## Sc2SnAs (space group R-3m)
r2SCAN+SOC results
near-Fermi-level density of states (DOS, window half-width ≈ 0.4 eV): 0.356 states/eV per atom

## Pb2S2SnTe (space group P-3m1, no. 164), (11-20) surface plane, 4.3 Å thick layer
DFT (PBEsol) results
calculated lowest direct bandgap: 1.527 eV